Computed values

Crystal & Case & Method & Remark & Result \\
\hline
α-cristobalite SiO2(101) with 4.9 single silanols per nm² & reaction O-AlMeCl* + O3 → O-AlCl(CH2-OOOH)* (oxidant's insertion; following O-H* + AlMe2Cl → O-AlMeCl* + CH4; the grafted Al is bonded to one O and one OH of the surface), 1.63 nm² cell & transition-state theory on r2SCAN+rVV10 & not checked against measurements; one determinant describes ozone poorly; the saddle may be that of another motion & log10 of the rate constant of crossing the barrier in s⁻¹ (from the adsorbed state, 300 °C) 8.5; log10 of the rate constant of crossing the barrier in s⁻¹ (from the adsorbed state, 400 °C) 9.1 \\
(0001) face of β-Si$_3$N$_4$ bearing 6.0 NH$_2$ and 6.0 NH per 100 Å² & reaction N-Zr(C5H5)(NMe2)2* + NH3 + NH3 → N-Zr(C5H5)(NH2)(NMe2)* + HNMe2 + NH3 (co-reactant's ligand exchange; following N-H* + ZrCp(NMe2)3 → N-Zr(C5H5)(NMe2)2* + HNMe2; the grafted Zr is bonded to one NH of the surface), periodic cell with a 1.50 nm² cross section & transition-state theory on r2SCAN+rVV10 & this method missed its lab check on barriers; the products lie above the transition state & log10 of the rate constant of crossing the barrier in s⁻¹ (from the adsorbed state, 100 °C) 3.4; log10 of the rate constant of crossing the barrier in s⁻¹ (from the adsorbed state, 200 °C) 5.1; log10 of the rate constant of crossing the barrier in s⁻¹ (from the adsorbed state, 300 °C) 6.2; log10 of the rate constant of crossing the barrier in s⁻¹ (from the adsorbed state, 400 °C) 7.0 \\